First-principles data

We ran PET-OMATPES scaled to r2SCAN, in a cluster expansion on structures that the potential relaxed and DFT didn't on Sc4Hf4C7 (P2/m) (pair: Hf Sc) and found that its degree of antisite disorder at T = 1000 K from an ML-potential cluster expansion rescaled to DFT is 18 % and its ordering energy ΔE_ord (CE of a machine-learned interatomic potential, with scaling to DFT) is 54 meV/atom.
When Heusler Co2NbAl (Fm-3m) (pair: Al Nb) is calculated with PET-OMATPES scaled to r2SCAN, in a cluster expansion on structures that the potential relaxed and DFT didn't, the degree of antisite disorder at T = 1000 K from an ML-potential cluster expansion rescaled to DFT is 0.0 % and the ordering energy ΔE_ord (CE of a machine-learned interatomic potential, with scaling to DFT) is 136 meV/atom.